Simulation summary

Compound  Space group  Functional  Result
Sc4Sb2AsS  P2/m, monoclinic  r2SCAN meta-GGA  mean Bader charge on scandium atoms 1.62 e; mean Bader charge on antimony atoms -1.56 e; mean Bader charge on arsenic atoms -1.80 e; mean Bader charge on sulfur atoms -1.55 e
C8H6Br2CdN4  Cmcm, orthorhombic  r²SCAN+rVV10  mean Bader charge on cadmium atoms 1.16 e; mean Bader charge on carbon atoms 0.27 e; mean Bader charge on nitrogen atoms -0.71 e; mean Bader charge on hydrogen atoms 0.12 e; mean Bader charge on bromine atoms -0.62 e